Calculated properties

r²SCAN run on interstitial H in amorphous InGaZnO4 of low density (5.53 g/cm³), 168-atom sample no. 4, Fermi level at the conduction band minimum, against ½H2 (remark: a learned potential made the glass; not checked against measurements; includes a lasting rearrangement of the glass) finished: formation energy at the energetically preferred site for a hydroxyl beside a pair of trapped electrons, net charge -1 = -0.42 eV